Computed values

[r2SCAN meta-GGA] A15 Mo₃Ge: near-Fermi-level density of states (DOS, window half-width ≈ 0.4 eV) = 0.481 states/eV per atom
[DFT (PBEsol)] monoclinic TiTa₂NbC₄ [#10]: near-Fermi-level density of states (DOS, window half-width ≈ 0.4 eV) = 0.311 states/eV per atom
[DFT (PBEsol)] hexagonal MnB₂ [#191], point defect Fe_Mn, 1 in 8: near-Fermi-level density of states (DOS, window half-width ≈ 0.4 eV) = 0.325 states/eV per atom, spin polarization around the Fermi energy = 15.66 %, total magnetic moment per cell = 0.768 μ_B, largest atomic spin magnetic moment = 2.202 μ_B
[WC] covellite CuS: near-Fermi-level density of states (DOS, window half-width ≈ 0.4 eV) = 0.304 states/eV per atom
[DFT (PBEsol)] C11b NbSi₂ [#139], neutral point defect Si_Nb, 27-atom cell: near-Fermi-level density of states (DOS, window half-width ≈ 0.4 eV) = 0.359 states/eV per atom
[DFT-LDA] hexagonal NbWS₄ [#187], point defect Bi_S (next to 3 Nb), 1 in 16: near-Fermi-level density of states (DOS, window half-width ≈ 0.4 eV) = 0.305 states/eV per atom
[DFT (PBEsol)] trigonal HfZrTiN₃ [#156], point defect C_N (next to 3 Hf and 3 Zr), 1 in 12: near-Fermi-level density of states (DOS, window half-width ≈ 0.4 eV) = 0.333 states/eV per atom
[PBE+D3(BJ)] trigonal NbWS₃Se [#156], neutral point defect Hᵢ, 24-atom cell: near-Fermi-level density of states (DOS, window half-width ≈ 0.4 eV) = 0.289 states/eV per atom